Formula & Case & Functional & Remark & Thermochemical threshold Eth(0 K) [eV] \\
\hline
ZrCl2⁺ + Br + 2e⁻ channel in electron ionization of gaseous ZrCl2Br & - & CCSD(T)//ωB97X-D3(BJ) & not checked against measurements & 11.86 \\
gas-phase dissociative ionization e⁻ + InH2(OMe) → InH(OMe) + H⁺ + 2 e⁻ & - & ωB97M-V//ωB97X-D3(BJ) & not checked against measurements & 16.44 \\
gas-phase dissociative electron attachment e⁻ + Cu(NMe2)2 → Cu(NMe2)⁻ + NMe2 & - & r2SCAN-D4//ωB97X-D3(BJ) & not checked against measurements & 2.03 \\
SnH⁺ + O + 2e⁻ channel in electron ionization of gaseous Sn(O)H & - & PBE0-D3(BJ)//ωB97X-D3(BJ) & not checked against measurements & 10.91 \\
gas-phase dissociative electron attachment e⁻ + nPrCOOH → CH3CH2CH2CO2⁻ + H & parent molecule: butyric acid & B2GP-PLYP-D3(BJ)//ωB97X-D3(BJ) & not checked against measurements & 1.30 \\
gas-phase dissociative electron attachment e⁻ + TiCl3(NHMe) → TiCl2(NHMe) + Cl⁻ & - & ωB97M-V//ωB97X-D3(BJ) & not checked against measurements; unsure, as CCSD(T) disagrees & 0.31 \\
gas-phase dissociative electron attachment e⁻ + Rh(EtCp)(C2H4)2 → Rh(EtCp)(C2H4)⁻ + C2H4 & - & B2GP-PLYP-D3(BJ)//ωB97X-D3(BJ) & not checked against measurements & 0.96 \\
the gas-phase dissociative electron attachment e⁻ + nBuSH → CH3CH2CH2CH2S⁻ + H & parent molecule: 1-butanethiol & B2GP-PLYP-D3(BJ)//ωB97X-D3(BJ) & not checked against measurements & 1.70 \\
gas-phase ion-pair dissociation e⁻ + NH2OH → HONH⁺ + H⁻ + e⁻ & parent molecule: hydroxylamine & B2GP-PLYP-D3(BJ)//ωB97X-D3(BJ) & not checked against measurements & 12.54 \\
gas-phase dissociative electron attachment e⁻ + CoMe → Co⁻ + CH3 & - & ωB97M-V//ωB97X-D3(BJ) & not checked against measurements & 1.61 \\
gas-phase dissociative electron attachment e⁻ + GaMe(SMe) → Ga(SMe)⁻ + CH3 & - & CCSD(T)//ωB97X-D3(BJ) & not checked against measurements & 0.83 \\
the gas-phase ion-pair formation e⁻ + BH3(NH3) → BH2(NH3)⁺ + H⁻ + e⁻ & - & ωB97M-V//ωB97X-D3(BJ) & not checked against measurements & 9.15 \\
gas-phase dissociative ionization e⁻ + nOctSH → CH2CH2CH2CH2CH2CH2SH + C2H5⁺ + 2 e⁻ & parent molecule: 1-octanethiol & PBE0-D3(BJ)//ωB97X-D3(BJ) & not checked against measurements & 11.76 \\
gas-phase reaction e + SiF2BrI → SiFBrI + F⁺ + 2e & - & ωB97M-V//ωB97X-D3(BJ) & not checked against measurements & 23.98 \\
gas-phase dissociative ionization e⁻ + tBuNH2 → CH3C(CH2)(CH3)NH2⁺ (rearranged) + H + 2 e⁻ & parent molecule: tert-butylamine & B2GP-PLYP-D3(BJ)//ωB97X-D3(BJ) & this method's mean absolute error is over its lab check's limit & 9.07 \\
dissociative electron capture by gaseous WClBr3 to give WClBr2 + Br⁻ & - & PBE0-D3(BJ)//ωB97X-D3(BJ) & not checked against measurements & 0.03 \\